DFT results

Formula, System, Functional, Remark, Result
Pd substituting for Cu at the (211) twin boundary in θ-CuAl2, "substituting for Cu 3.1 Å from the boundary plane, one solute atom per 0.74 nm²", DFT (r2SCAN), not checked against measurements, segregation energy from substitutional solution in the CuAl2 bulk (negative when the solute is bound) -0.12 eV
substitutional Co_Cu at the coincidence boundary between θ-CuAl2 (001) with Al termination and TiN (001), "one solute atom per 0.72 nm², matched at 1:4 surface cells, rotated by 0°, TiN strained by 0.3% and 0.3%", RPBE, "not checked against measurements; an idealized interface, with no sites tried inside the TiN", min E_seg vs. substitutional solute in bulk CuAl2 (E_seg < 0: segregation favored) -0.36 eV